r²SCAN+rVV10 predicts that C20H11ClN2O3 [P-1] has an n-type DOS effective mass of 4.6 m0, an effective density of states in the conduction band at room temperature of 2.4e+20 cm^-3, an energy separation between the two lowest conduction bands of 0.39 eV, an effective mass of holes of 16 m0, a mh* (DOS) of 8.9 m0 and an effective density of states in the valence band at room temperature of 6.7e+20 cm^-3.
r²SCAN + spin-orbit coupling gives Tl3IF2 [P21/m] a SOC-induced valence-band spin splitting of 0.00 meV, a spin-splitting coefficient αVB of 0.00 eV Å, a conduction-band spin splitting Δc of 0.00 meV and a conduction-band spin-splitting constant α of 0.00 eV Å.
DFT-r2SCAN predicts that Hf2AuAl2 [C2/m] has a R(450 nm) of 43 %, a R(550 nm) of 50 %, a R(633 nm) of 53 % and a R(650 nm) of 53 %.
DFT-r2SCAN gives ZnCo [Pmma] a net spin moment of 0.00 Bohr magnetons per atom.
DFT-r2SCAN gives Sn2AuSr6 [P21/c] a closest Sr–Au contact distance of 3.04 Å and a closest Sr–Sn contact distance of 3.41 Å.
DFT-r2SCAN predicts that PtPd2Fe3 [Cmmm] has a small-sphere absorption in water over the 400–700 nm range of 14 μm²/μm³ and a small-sphere absorption in water over the 700–1350 nm range of 5.3 μm²/μm³.
r²SCAN+U+rVV10 predicts that MnRb2Cl6 [Fm-3m] has a (Vxx − Vyy)/Vzz at the Cl site of 0.00, a magnitude of e²qQ/h at the Cl site of 38.3 MHz and a highest ν_NQR(Cl) of 19.2 MHz.
DFT-r2SCAN predicts that CsCl-type RuHf has an electron occupation of the 5d subshell per hafnium atom of 2.8, a hafnium 5d band centre (filled states only, Fermi level at zero) of -3.13 eV, an electron occupation of the 4d subshell per ruthenium atom of 7.4 and a ruthenium 4d band centre (filled states only, Fermi level at zero) of -2.93 eV.
DFT-r2SCAN gives InZrHfMg [P4/nmm] a mean Bader basin volume V_Bader of Mg of 8.8 Å3, a mean Bader basin volume V_Bader of Hf of 20.2 Å3, a mean Bader basin volume V_Bader of Zr of 24.9 Å3 and a mean Bader basin volume V_Bader of In of 34.1 Å3.
DFT-r2SCAN gives In4PdIrBa2 [Amm2] a density of states at the Fermi energy of 0.46 per eV per atom.
DFT-r2SCAN predicts that HfRhIn5 [P4/mmm] has a real part ε1 of the complex permittivity for 633 nm light of 1.9 and an imaginary part of the dielectric function at 633 nm of 21.
r²SCAN+U gives Pu3SrRb4O12 [Im-3m] a theoretical bandgap energy of 1.05 eV.
DFT-r2SCAN gives Hf4AuGaC2 [P-6m2] an unscreened plasma frequency of 4.11 eV, an rms band velocity at the Fermi level of 4.23 ×10⁵ m/s, a ρ0λ product of 13.7 ×10⁻¹⁶ Ω m², a minimum unscreened plasma frequency of 2.44 eV, a maximum plasma frequency of 4.72 eV and an electrical resistivity times electron mean free path (ρ·λ) for transport along the best axis of 10.5 ×10⁻¹⁶ Ω m².
DFT-r2SCAN gives AgGaTe2 [P21/c] a r²SCAN bandgap excluding SOC of 0.88 eV. In the lab, AgGaTe2 (chalcopyrite, I-42d) shows a band gap of 1.32 eV (direct).
r²SCAN+rVV10 shifted to the HSE06 gap gives UAuRbSe3 [Cmcm] a theoretical blueshift of the absorption onset from the bandgap of 0.29 eV, a photon energy at which the direct absorption coefficient reaches 10 μm⁻¹ of 2.28 eV, a direct absorption coefficient at 589 nm of 0.00 per μm and an ideal PCE at 0.5 μm absorber thickness (direct transitions only) of 13.4 %.
r²SCAN+rVV10 predicts that KBrCl3 [P1] has a convex hull distance ΔE_hull of 25 meV per atom, an energy of cohesion of 2.29 eV atom⁻¹ and a calculated density of 2.54 g/cm^3.
DFT-r2SCAN gives Zn8Ni4Hf [I4/mmm] a L* (CIELAB colour) of 80, a CIE a* of 0.00, a colour coordinate b* of 3 and a CIELAB chroma C* of 3.
r²SCAN+U+rVV10 gives Co2ClF3 [C2/m] a mh* (DOS) of 7.5 m0, an effective density of states in the valence band at room temperature of 5.2e+20 cm^-3 and a spacing between the uppermost valence band and the next one of like spin of 0.17 eV.
r²SCAN+rVV10 shifted to the HSE06 gap gives C11H15N3OS [P-1] a refractive index at 589 nm for light polarized at 44° to a of 1.56, a n (λ = 589 nm, E at 23° to c) of 1.80 and a n(589 nm) at 42° from the b axis of 2.04.
r²SCAN+rVV10 predicts that CdYb2Sb2 [Cmc21] has an imaginary part of the interband dielectric function at 3 eV of 20 and an imaginary part of the interband dielectric function at 5 eV of 7.4.
DFT-r2SCAN predicts that In4Pd2Mg [R-3m] has a principal EFG component Vzz at the Mg site of -2.81 ×10²¹ V/m², a (Vxx − Vyy)/Vzz at the Mg site of 0.00, a magnitude of e²qQ/h at the Mg site of 13.5 MHz and a highest ν_NQR(Mg) of 4.05 MHz.
DFT-r2SCAN predicts that Zn2In2Ga15 [R-3m] has a cell volume per atom of 19.6 Å^3/atom.
r²SCAN+rVV10 predicts that Li2PbOsCl8 [P-1] has an electron occupation of the 6s subshell per lead atom of 2.0, a lead 6s band centre (filled states only, valence band top at zero) of -7.09 eV, an electron occupation of the 6p subshell per lead atom of 1.2, an electron occupation of the 5d subshell per osmium atom of 6.1, an osmium 5d band centre (filled states only, valence band top at zero) of -3.58 eV and an electron occupation of the 3p subshell per chlorine atom of 5.4.
DFT-r2SCAN gives BiSn8Ba2 [P-1] (remark: metallic, and in good metals electrons carry most of the heat) a K/G of 2.13, a longitudinal wave velocity of 3.04 km s⁻¹, a transverse sound velocity of 1.63 km s⁻¹, a Debye-averaged speed of sound of 1.82 km s⁻¹, a ΘD of 172 K and a κph,min of 0.35 W/m-K.